Relaxed structures from a DFT study of an O vacancy near the interface of nitrided SiO2 on Si(001)

They can include metastable forms and reference structures, such as a clean host or a free molecule. Learned potentials proposed many of the starting structures, and made any amorphous part.

A periodic cell (H5N9O78Si169, charge -1, net moment 1 μB), relaxed in r2SCAN:
261
Lattice="12.1738 0 0 0 12.1738 0 0.1774 0.0424 29.7856" pbc="T T T"
O 0.745 5.774 0.125
O 4.862 9.853 0.152
O 7.214 2.598 0.283
Si 10.697 11.726 0.328
Si 1.612 0.295 0.36
Si 4.03 5.386 0.548
Si 8.763 3.053 0.551
O 1.287 3.404 0.62
Si 10.767 7.883 0.579
Si 6.36 10.366 0.605
Si 5.783 1.921 0.661
Si 8.486 7.007 0.715
Si 3.418 9.286 0.719
Si 0.066 6.344 1.556
Si 9.789 1.264 1.728
Si 1.409 2.212 1.741
Si 10.94 9.876 1.795
Si 4.855 3.669 1.9
Si 8.609 4.974 1.871
Si 3.753 7.295 1.869
Si 7.345 8.647 1.901
Si 6.104 0.041 1.992
Si 2.417 10.943 1.96
Si 11.642 1.849 3.092
Si 10.553 5.455 3.084
Si 1.833 6.76 3.117
Si 8.025 0.623 3.211
Si 3.075 2.977 3.244
Si 6.74 4.332 3.192
Si 5.552 7.924 3.24
Si 9.166 9.286 3.239
Si 0.59 10.307 3.236
Si 4.239 11.648 3.294
Si 9.85 7.332 4.448
Si 0.03 0.033 4.522
Si 7.378 2.482 4.53
Si 11.047 3.658 4.514
Si 2.429 4.889 4.481
Si 6.144 6.112 4.602
Si 1.246 8.511 4.58
Si 4.892 9.767 4.568
Si 3.696 1.253 4.684
Si 8.574 11.031 4.654
Si 5.571 1.869 5.947
Si 9.204 3.09 5.889
Si 0.657 4.283 5.906
Si 4.267 5.493 5.883
Si 8.018 6.731 5.876
Si 11.596 7.925 5.919
Si 3.078 9.142 5.928
Si 6.718 10.387 5.938
Si 1.83 0.628 5.95
Si 10.422 11.62 5.957
Si 6.137 0.032 7.304
Si 9.797 1.277 7.284
Si 1.252 2.476 7.293
Si 4.912 3.696 7.277
Si 8.593 4.912 7.261
Si 12.214 6.105 7.274
Si 3.687 7.309 7.275
Si 7.362 8.542 7.254
Si 11.012 9.762 7.285
Si 2.464 10.967 7.289
Si 7.979 0.64 8.639
Si 3.087 3.076 8.647
Si 6.746 4.316 8.624
Si 10.403 5.519 8.645
Si 1.863 6.713 8.646
Si 5.528 7.925 8.618
Si 9.173 9.157 8.632
Si 4.294 11.591 8.641
Si 11.607 1.877 8.662
Si 0.658 10.355 8.664
Si 12.232 0.031 9.998
Si 3.678 1.24 9.999
Si 7.354 2.473 9.977
Si 11.011 3.708 10.014
Si 2.497 4.907 10.023
Si 6.143 6.128 10.018
Si 9.777 7.339 10.014
Si 1.25 8.523 10.03
Si 4.893 9.746 9.987
Si 8.58 10.98 9.998
Si 5.517 1.858 11.318
Si 9.171 3.104 11.342
Si 6.729 10.363 11.322
Si 1.871 0.624 11.388
Si 0.672 4.286 11.377
Si 4.321 5.549 11.397
Si 7.967 6.72 11.397
Si 11.586 7.941 11.397
Si 3.074 9.142 11.383
Si 10.421 11.576 11.351
Si 9.828 1.268 12.634
Si 6.07 12.179 12.65
Si 1.318 2.472 12.746
Si 4.973 3.692 12.688
Si 12.186 6.093 12.729
Si 7.351 8.569 12.716
Si 8.552 4.881 12.775
Si 3.697 7.367 12.807
Si 11.008 9.778 12.776
Si 2.418 10.943 12.759
Si 7.945 0.673 13.869
Si 11.646 1.817 14.05
Si 3.199 3.107 14.068
Si 10.407 5.413 14.127
Si 1.798 6.726 14.103
Si 5.57 8.009 14.148
Si 9.156 9.189 14.096
Si 4.258 11.542 14.065
Si 6.719 4.283 14.16
Si 0.63 10.337 14.227
Si 8.507 11.132 15.315
Si 3.763 1.237 15.379
Si 7.395 2.375 15.383
Si 2.535 4.932 15.415
Si 9.775 7.287 15.368
Si 12.185 0.047 15.533
Si 11.06 3.571 15.503
Si 6.078 6.128 15.51
Si 1.219 8.467 15.606
Si 4.935 9.833 15.572
Si 5.749 1.268 16.643
Si 1.881 0.894 16.727
Si 9.372 2.415 16.672
Si 0.907 3.861 16.726
Si 4.039 6.226 16.737
Si 7.909 6.974 16.707
Si 6.594 11.202 16.712
Si 10.107 12.177 16.692
Si 3.259 8.643 16.826
Si 11.381 8.051 16.872
H 10.812 9.426 16.941
O 7.252 8.496 17.027
O 1.424 2.389 17.288
H 5.561 1.818 18.013
O 0.724 4.846 18.013
O 2.367 12.071 17.952
O 9.027 3.21 18.116
O 4.147 5.547 18.237
N 9.963 11.329 18.243
O 0.425 10.435 18.36
N 7.175 10.788 18.384
Si 7.047 9.083 18.538
N 3.023 9.367 18.46
Si 1.98 10.718 18.766
Si 8.418 6.669 18.998
O 5.579 8.664 19.056
Si 8.478 11.649 19.103
Si 11.191 7.456 19.226
Si 11.211 10.563 19.192
O 8.202 1.079 19.298
O 8.147 8.259 19.421
Si 8.385 2.683 19.508
O 7.154 5.82 19.526
Si 0.841 5.221 19.574
N 9.953 6.188 19.667
O 0.428 6.791 19.73
Si 4.101 8.763 19.684
Si 3.788 5.695 19.804
O 6.904 3.268 19.883
N 10.975 9.009 20.042
O 2.345 5.015 20.126
O 3.707 7.269 20.182
O 11.89 4.348 20.349
O 1.985 11.01 20.363
O 11.359 11.689 20.378
Si 6.543 4.718 20.522
O 4.944 4.914 20.632
O 8.775 11.141 20.621
Si 10.357 4.795 20.711
N 9.394 3.289 20.799
O 4.124 9.745 20.979
Si 10.111 11.665 21.416
Si 2.923 10.631 21.621
Si 10.757 9.007 21.777
O 7.325 4.978 21.923
O 9.854 0.89 22.09
O 9.452 8.178 22.243
Si 9.317 2.387 22.309
O 10.45 5.342 22.26
O 3.419 12.016 22.288
O 10.51 10.488 22.422
O 12.066 8.468 22.573
O 2.181 9.735 22.733
O 7.85 2.217 23.022
O 5.819 0.523 23.069
O 10.379 3.004 23.346
Si 7.045 5.641 23.368
Si 4.277 0.357 23.545
Si 10.976 4.49 23.54
O 5.446 5.537 23.454
O 7.44 7.206 23.515
O 0.412 4.455 23.602
Si 0.967 9.126 23.594
Si 8.753 8.15 23.714
Si 6.974 1.222 23.975
O 2.898 5.243 23.983
O 3.843 1.812 24.145
O 8.4 9.634 24.295
O 7.787 4.772 24.519
O 0.374 10.291 24.535
O 7.893 0.051 24.555
Si 4.369 5.446 24.624
O 1.458 7.94 24.577
Si 1.571 4.654 24.7
H 9.656 7.504 24.657
O 4.12 11.424 24.72
O 10.366 5.029 24.932
Si 8.731 10.986 25.143
O 10.283 11.454 25.062
O 6.179 1.964 25.221
Si 4.626 2.48 25.432
O 1.873 3.309 25.536
O 4.667 4.103 25.484
O 4.509 6.81 25.481
Si 8.956 4.633 25.64
Si 11.661 10.926 25.715
O 1.112 5.677 25.84
Si 0.909 7.25 25.936
O 5.342 9.414 25.855
Si 4.341 10.677 26.121
O 9.028 3.133 26.245
O 11.509 7.457 26.19
Si 5.257 7.889 26.437
O 0.35 12.063 26.467
O 2.966 10.025 26.702
O 8.368 10.757 26.698
O 8.678 5.646 26.846
O 6.738 7.389 26.764
N 3.768 2.063 26.887
O 11.257 9.886 26.877
Si 2.28 2.947 27.066
O 1.697 7.798 27.22
O 9.219 8.189 27.217
O 4.848 11.768 27.223
Si 10.815 8.406 27.297
O 10.789 1.489 27.452
Si 8.135 7.021 27.469
Si 9.383 2.261 27.577
Si 12.236 0.848 27.748
O 1.143 2.029 27.712
O 4.296 7.983 27.741
Si 2.864 8.761 27.724
N 8.225 1.04 27.841
H 7.258 1.34 27.801
Si 4.205 0.86 28.037
O 2.328 4.258 28.038
Si 8.441 11.543 28.116
O 9.533 3.31 28.821
O 11.344 8.091 28.774
O 2.94 0.42 28.95
O 9.865 11.329 28.883
O 5.343 1.489 28.997
O 7.918 6.824 29.042
O 7.293 10.843 29.014
H 5.107 5.623 29.165
O 2.559 9.202 29.231
N 0.208 0.113 29.327
Si 2.088 4.705 29.601

A periodic cell (H5N9O78Si169, charge -2), relaxed in r2SCAN:
261
Lattice="12.1738 0 0 0 12.1738 0 0.1774 0.0424 29.7856" pbc="T T T"
O 0.751 5.773 0.121
O 4.863 9.855 0.138
O 7.217 2.6 0.266
Si 10.7 11.726 0.33
Si 1.615 0.296 0.36
Si 4.034 5.385 0.548
Si 8.765 3.054 0.552
O 1.294 3.394 0.602
Si 10.769 7.878 0.576
Si 6.361 10.364 0.604
Si 5.788 1.924 0.66
Si 8.492 7.009 0.716
Si 3.423 9.288 0.719
Si 0.065 6.34 1.555
Si 9.79 1.264 1.726
Si 1.412 2.212 1.738
Si 10.94 9.872 1.788
Si 4.86 3.669 1.901
Si 8.613 4.975 1.868
Si 3.756 7.296 1.866
Si 7.345 8.646 1.901
Si 6.108 0.042 1.986
Si 2.42 10.944 1.959
Si 11.645 1.853 3.086
Si 10.554 5.462 3.083
Si 1.833 6.759 3.111
Si 8.027 0.624 3.208
Si 3.076 2.979 3.239
Si 6.746 4.334 3.192
Si 5.553 7.925 3.24
Si 9.17 9.282 3.235
Si 0.589 10.308 3.23
Si 4.243 11.649 3.29
Si 0.03 0.035 4.514
Si 7.38 2.482 4.529
Si 11.045 3.661 4.511
Si 2.434 4.891 4.476
Si 9.848 7.331 4.45
Si 6.145 6.113 4.605
Si 1.245 8.51 4.574
Si 4.891 9.767 4.566
Si 3.696 1.255 4.681
Si 8.574 11.029 4.651
Si 1.83 0.628 5.946
Si 5.571 1.871 5.945
Si 9.206 3.094 5.89
Si 0.658 4.284 5.901
Si 4.269 5.494 5.884
Si 8.016 6.735 5.882
Si 11.596 7.926 5.916
Si 3.076 9.142 5.927
Si 6.718 10.387 5.937
Si 10.421 11.623 5.955
Si 6.137 0.033 7.299
Si 9.796 1.279 7.28
Si 1.253 2.477 7.288
Si 4.913 3.696 7.276
Si 8.591 4.913 7.258
Si 12.215 6.105 7.269
Si 3.687 7.311 7.272
Si 7.357 8.543 7.254
Si 11.009 9.763 7.279
Si 2.461 10.967 7.289
Si 7.978 0.642 8.636
Si 3.087 3.077 8.645
Si 6.747 4.317 8.622
Si 10.403 5.52 8.64
Si 1.863 6.714 8.644
Si 5.524 7.928 8.619
Si 9.172 9.157 8.628
Si 4.294 11.592 8.639
Si 11.606 1.879 8.658
Si 0.654 10.357 8.664
Si 12.228 0.035 9.998
Si 3.676 1.241 9.999
Si 7.353 2.475 9.978
Si 11.009 3.71 10.013
Si 2.496 4.909 10.022
Si 6.141 6.13 10.017
Si 9.776 7.339 10.014
Si 1.247 8.524 10.028
Si 4.888 9.748 9.99
Si 8.578 10.98 9.996
Si 5.515 1.859 11.317
Si 9.17 3.106 11.341
Si 6.728 10.364 11.321
Si 10.416 11.578 11.35
Si 1.869 0.626 11.387
Si 0.67 4.288 11.375
Si 4.32 5.552 11.393
Si 7.965 6.721 11.395
Si 11.583 7.942 11.395
Si 3.069 9.145 11.382
Si 9.825 1.271 12.633
Si 6.066 12.179 12.649
Si 1.317 2.474 12.747
Si 4.97 3.694 12.685
Si 12.185 6.094 12.729
Si 7.348 8.569 12.713
Si 8.55 4.883 12.772
Si 3.693 7.368 12.805
Si 11.005 9.78 12.774
Si 2.414 10.944 12.761
Si 7.943 0.675 13.869
Si 11.642 1.82 14.051
Si 3.199 3.111 14.071
Si 10.403 5.416 14.126
Si 1.798 6.727 14.106
Si 5.563 8.01 14.147
Si 9.154 9.192 14.093
Si 4.254 11.543 14.068
Si 6.715 4.285 14.158
Si 0.626 10.339 14.231
Si 8.506 11.133 15.317
Si 3.76 1.24 15.38
Si 7.392 2.378 15.383
Si 2.533 4.934 15.419
Si 9.769 7.29 15.367
Si 12.184 0.051 15.533
Si 11.058 3.576 15.502
Si 6.069 6.128 15.506
Si 1.217 8.466 15.607
Si 4.929 9.834 15.572
Si 5.746 1.268 16.643
Si 1.878 0.898 16.726
Si 9.372 2.416 16.667
Si 0.904 3.86 16.723
Si 4.032 6.232 16.734
Si 7.904 6.972 16.7
Si 6.59 11.202 16.708
Si 10.105 12.185 16.689
Si 3.256 8.637 16.824
Si 11.374 8.054 16.871
O 7.24 8.491 17.031
H 10.794 9.422 16.966
O 1.421 2.39 17.297
H 5.557 1.818 18.014
O 0.718 4.843 18.016
O 2.366 12.079 17.958
O 9.024 3.209 18.116
O 4.153 5.549 18.238
N 9.964 11.336 18.245
O 0.427 10.437 18.361
N 7.175 10.788 18.386
Si 7.046 9.083 18.538
N 3.023 9.371 18.462
Si 1.982 10.722 18.764
Si 8.419 6.67 18.989
O 5.582 8.666 19.07
Si 8.477 11.649 19.101
Si 11.191 7.455 19.218
Si 11.21 10.565 19.187
O 8.199 1.079 19.309
O 8.148 8.259 19.421
Si 8.383 2.683 19.506
O 7.156 5.823 19.527
Si 0.841 5.221 19.573
N 9.953 6.186 19.666
O 0.426 6.79 19.733
Si 4.099 8.765 19.682
Si 3.788 5.698 19.8
O 6.904 3.269 19.886
N 10.975 9.009 20.039
O 2.346 5.017 20.126
O 3.704 7.271 20.185
O 11.893 4.35 20.356
O 1.984 11.013 20.362
O 11.361 11.686 20.379
Si 6.543 4.722 20.519
O 4.944 4.918 20.634
O 8.775 11.14 20.622
Si 10.357 4.797 20.708
N 9.395 3.289 20.798
O 4.122 9.744 20.982
Si 10.111 11.663 21.413
Si 2.921 10.632 21.617
Si 10.757 9.006 21.771
O 7.325 4.978 21.922
O 9.857 0.887 22.09
O 9.452 8.177 22.24
Si 9.32 2.386 22.304
O 10.447 5.341 22.261
O 3.418 12.016 22.288
O 10.508 10.486 22.421
O 12.064 8.467 22.571
O 2.178 9.738 22.731
O 7.853 2.216 23.02
O 5.82 0.524 23.065
O 10.382 3.002 23.343
Si 7.047 5.641 23.367
Si 4.279 0.356 23.543
Si 10.975 4.489 23.538
O 5.448 5.54 23.453
O 7.443 7.205 23.516
O 0.412 4.456 23.6
Si 0.965 9.127 23.59
Si 8.756 8.15 23.711
Si 6.976 1.222 23.971
O 2.899 5.246 23.979
O 3.845 1.812 24.142
O 8.402 9.633 24.293
O 7.788 4.77 24.516
O 0.372 10.292 24.532
O 7.891 0.048 24.551
Si 4.37 5.447 24.621
O 1.46 7.942 24.572
Si 1.572 4.656 24.697
H 9.661 7.504 24.653
O 4.125 11.423 24.717
O 10.366 5.025 24.931
Si 8.732 10.987 25.142
O 10.283 11.457 25.056
O 6.179 1.966 25.215
Si 4.626 2.48 25.43
O 1.878 3.312 25.53
O 4.668 4.103 25.479
O 4.508 6.811 25.477
Si 8.956 4.629 25.64
Si 11.66 10.928 25.712
O 1.113 5.68 25.835
Si 0.911 7.253 25.933
O 5.345 9.414 25.852
Si 4.344 10.677 26.121
O 9.027 3.131 26.243
O 11.511 7.461 26.182
Si 5.258 7.889 26.436
O 0.35 12.063 26.462
O 2.97 10.025 26.698
O 8.372 10.758 26.695
O 8.676 5.644 26.843
O 6.738 7.386 26.759
N 3.769 2.063 26.883
O 11.253 9.886 26.869
Si 2.281 2.949 27.064
O 1.7 7.802 27.214
O 9.219 8.187 27.204
O 4.851 11.771 27.218
Si 10.814 8.405 27.293
O 10.787 1.486 27.44
Si 8.136 7.021 27.469
Si 9.383 2.258 27.578
Si 12.235 0.847 27.746
O 1.139 2.032 27.699
O 4.297 7.982 27.737
Si 2.866 8.763 27.725
N 8.223 1.038 27.839
H 7.258 1.342 27.833
Si 4.207 0.862 28.037
O 2.331 4.261 28.03
Si 8.444 11.541 28.118
O 9.538 3.307 28.818
O 11.346 8.089 28.766
O 2.938 0.42 28.94
O 9.871 11.33 28.876
O 5.346 1.492 28.992
O 7.919 6.828 29.039
O 7.296 10.838 29.009
H 5.107 5.62 29.16
O 2.562 9.204 29.229
N 0.21 0.114 29.321
Si 2.093 4.705 29.6

A periodic cell (H5N9O78Si169, charge -1, net moment 1 μB), relaxed in r2SCAN:
261
Lattice="12.1738 0 0 0 12.1738 0 0.1774 0.0424 29.7856" pbc="T T T"
O 0.74 5.771 0.133
O 4.862 9.848 0.16
O 7.216 2.588 0.305
Si 10.692 11.725 0.327
Si 1.608 0.293 0.366
Si 8.764 3.05 0.553
O 1.285 3.409 0.642
Si 4.03 5.381 0.555
Si 10.767 7.881 0.587
Si 6.36 10.367 0.605
Si 5.783 1.915 0.673
Si 8.486 6.994 0.715
Si 3.415 9.28 0.717
Si 0.07 6.342 1.562
Si 9.792 1.26 1.731
Si 1.41 2.208 1.751
Si 10.941 9.875 1.801
Si 4.855 3.664 1.907
Si 8.61 4.966 1.881
Si 3.754 7.292 1.873
Si 7.348 8.642 1.895
Si 6.104 0.034 2.003
Si 2.418 10.937 1.962
Si 11.643 1.838 3.102
Si 10.557 5.438 3.09
Si 1.838 6.752 3.124
Si 8.029 0.613 3.218
Si 6.741 4.321 3.2
Si 5.558 7.915 3.24
Si 9.166 9.28 3.241
Si 0.595 10.299 3.241
Si 3.079 2.966 3.254
Si 4.241 11.637 3.3
Si 9.856 7.324 4.447
Si 0.037 0.02 4.53
Si 7.381 2.47 4.537
Si 11.055 3.646 4.523
Si 2.43 4.879 4.489
Si 6.149 6.103 4.602
Si 1.252 8.503 4.587
Si 4.9 9.754 4.57
Si 3.703 1.24 4.691
Si 8.581 11.021 4.66
Si 9.211 3.074 5.894
Si 0.662 4.271 5.916
Si 4.272 5.481 5.886
Si 8.028 6.717 5.873
Si 11.603 7.91 5.921
Si 3.089 9.126 5.929
Si 6.726 10.371 5.942
Si 1.839 0.612 5.956
Si 5.577 1.852 5.954
Si 10.432 11.605 5.962
Si 6.145 0.013 7.312
Si 9.81 1.261 7.289
Si 1.264 2.46 7.295
Si 4.919 3.682 7.283
Si 8.604 4.902 7.267
Si 0.048 6.094 7.284
Si 3.694 7.293 7.282
Si 7.377 8.526 7.263
Si 11.021 9.743 7.289
Si 2.475 10.947 7.29
Si 7.991 0.618 8.641
Si 6.756 4.304 8.628
Si 5.54 7.902 8.625
Si 9.188 9.14 8.644
Si 4.304 11.566 8.645
Si 11.624 1.86 8.662
Si 3.095 3.057 8.653
Si 10.41 5.507 8.655
Si 1.874 6.695 8.656
Si 0.672 10.322 8.661
Si 3.687 1.215 9.994
Si 7.372 2.456 9.965
Si 11.036 3.696 10.012
Si 2.511 4.888 10.035
Si 6.152 6.11 10.03
Si 9.794 7.326 10.032
Si 1.267 8.502 10.044
Si 4.905 9.722 9.996
Si 8.583 10.96 10.005
Si 0.064 12.171 9.982
Si 5.533 1.841 11.3
Si 9.199 3.081 11.324
Si 6.738 10.333 11.337
Si 10.431 11.553 11.345
Si 1.873 0.58 11.368
Si 0.686 4.277 11.392
Si 4.332 5.523 11.418
Si 7.975 6.714 11.404
Si 11.614 7.909 11.419
Si 3.093 9.105 11.405
Si 9.839 1.245 12.628
Si 6.082 12.17 12.639
Si 1.315 2.421 12.707
Si 4.989 3.652 12.691
Si 8.59 4.859 12.741
Si 0.076 6.084 12.786
Si 3.718 7.34 12.844
Si 7.33 8.541 12.756
Si 11.016 9.759 12.771
Si 2.432 10.919 12.763
Si 7.957 0.655 13.861
Si 11.654 1.799 14.042
Si 3.174 3.037 14.016
Si 6.774 4.264 14.114
Si 10.422 5.407 14.12
Si 9.165 9.169 14.089
Si 4.275 11.541 14.057
Si 1.875 6.68 14.197
Si 5.569 7.94 14.222
Si 0.634 10.316 14.224
Si 8.526 11.113 15.299
Si 3.766 1.224 15.388
Si 7.403 2.366 15.361
Si 2.659 4.823 15.423
Si 9.772 7.275 15.372
Si 12.2 0.032 15.535
Si 11.069 3.566 15.487
Si 6.054 5.996 15.531
Si 1.235 8.469 15.639
Si 4.973 9.845 15.556
Si 5.756 1.286 16.633
Si 1.873 0.921 16.747
Si 9.372 2.413 16.657
Si 0.933 3.878 16.682
Si 7.881 6.936 16.681
Si 6.612 11.216 16.682
Si 10.112 12.171 16.682
Si 3.203 8.954 16.833
Si 4.531 4.774 16.876
Si 11.38 8.063 16.869
H 10.826 9.446 16.913
O 7.206 8.456 17.009
O 1.381 2.401 17.284
H 5.604 1.747 18.034
O 0.72 4.886 17.954
O 2.324 12.178 18.039
O 9.022 3.205 18.102
O 4.081 5.761 18.178
N 9.953 11.339 18.238
N 7.178 10.781 18.35
O 0.415 10.485 18.392
Si 7.03 9.077 18.51
N 3.026 9.523 18.505
Si 1.947 10.821 18.84
Si 8.42 6.672 18.965
O 5.567 8.709 19.076
Si 8.46 11.651 19.088
Si 11.181 7.474 19.219
Si 11.19 10.585 19.202
O 8.188 1.082 19.294
O 8.143 8.262 19.387
Si 8.369 2.689 19.494
Si 0.843 5.245 19.52
O 7.163 5.822 19.502
Si 3.771 5.775 19.746
N 9.951 6.2 19.652
O 0.419 6.81 19.71
Si 4.089 8.822 19.693
O 6.892 3.276 19.88
N 10.96 9.024 20.045
O 2.343 5.054 20.08
O 3.669 7.336 20.196
O 11.892 4.358 20.291
O 1.929 11.066 20.442
O 11.321 11.71 20.39
Si 6.522 4.739 20.492
O 4.929 4.973 20.574
O 8.744 11.139 20.61
Si 10.365 4.8 20.678
N 9.387 3.298 20.784
O 4.109 9.799 20.999
Si 10.067 11.671 21.417
Si 2.908 10.663 21.659
Si 10.743 9.02 21.778
O 7.299 4.994 21.903
O 9.798 0.89 22.097
O 10.474 5.339 22.231
Si 9.3 2.404 22.295
O 9.45 8.175 22.255
O 3.402 12.047 22.329
O 10.472 10.496 22.427
O 12.061 8.496 22.57
O 2.189 9.749 22.775
O 7.839 2.252 23.034
O 5.816 0.546 23.088
O 10.377 3.006 23.329
Si 7.032 5.647 23.352
Si 10.982 4.488 23.515
O 5.435 5.527 23.461
O 7.419 7.215 23.512
Si 4.277 0.382 23.57
O 0.418 4.441 23.601
Si 0.96 9.133 23.602
Si 8.733 8.158 23.714
Si 6.976 1.248 23.984
O 2.893 5.248 24.008
O 3.847 1.838 24.171
O 8.38 9.645 24.296
O 7.788 4.785 24.503
O 7.895 0.073 24.562
Si 4.367 5.452 24.636
O 1.438 7.934 24.578
O 0.364 10.287 24.556
Si 1.563 4.651 24.709
H 9.622 7.515 24.675
O 4.129 11.449 24.747
O 10.369 5.036 24.905
Si 8.718 10.995 25.141
O 10.274 11.453 25.079
O 6.186 1.983 25.243
Si 4.634 2.498 25.454
O 4.665 4.121 25.517
O 4.513 6.823 25.482
O 1.866 3.31 25.552
Si 8.962 4.646 25.617
Si 11.652 10.928 25.729
O 1.086 5.672 25.846
Si 0.894 7.246 25.938
O 5.344 9.423 25.871
Si 4.341 10.684 26.136
O 9.035 3.151 26.241
O 11.496 7.464 26.203
Si 5.257 7.895 26.444
O 0.341 12.07 26.476
O 2.965 10.028 26.71
O 8.351 10.765 26.699
O 8.691 5.663 26.823
O 6.735 7.396 26.783
N 3.771 2.07 26.907
O 11.257 9.896 26.903
Si 2.28 2.948 27.076
O 1.691 7.796 27.218
O 9.214 8.204 27.249
O 4.846 11.766 27.249
Si 10.811 8.414 27.311
O 10.79 1.505 27.469
Si 8.139 7.021 27.47
Si 9.382 2.276 27.571
O 1.147 2.029 27.732
O 4.291 7.982 27.746
Si 2.858 8.757 27.723
Si 12.233 0.854 27.755
N 8.224 1.053 27.835
H 7.257 1.348 27.765
Si 4.203 0.863 28.05
O 2.323 4.26 28.05
Si 8.434 11.554 28.111
O 9.522 3.321 28.823
O 11.348 8.089 28.787
O 9.856 11.338 28.885
O 2.939 0.423 28.966
O 5.342 1.488 29.014
O 7.929 6.792 29.043
O 7.289 10.86 29.02
H 5.108 5.621 29.173
O 2.554 9.195 29.234
N 0.205 0.112 29.335
Si 2.086 4.704 29.61
